DFT results

- 4H-SiC, P_C center, polytype 4H, cubic (k) C lattice site, charge state q = +1: DFT-PBEsol d(P–Si) for the 3 closest Si atoms 2.14 Å, P–Si bond-stretching force constant (3 nearest Si neighbours) 14.7 eV/Å², 4th shortest P–Si interatomic distance 2.15 Å, k_stretch(P–Si) for the 4th nearest Si 13.5 eV/Å²
- beta-Si3N4 (space group #176), P_N center, 6h position of the nitrogen sublattice, uncharged, phosphorus off the lattice site after relaxation: DFT-r2SCAN shortest P–Si distance among the neighbors of P and of its initial site 2.08 Å, stretching constant k(P–Si) for the nearest Si among atoms neighboring P or its starting site 17.7 eV/Å², d(P–Si) for the 2nd–3rd closest Si neighboring P or its starting site 2.10 Å, k_stretch(P–Si) for the 2nd–3rd nearest Si neighbouring P or its starting site 16.8 eV/Å²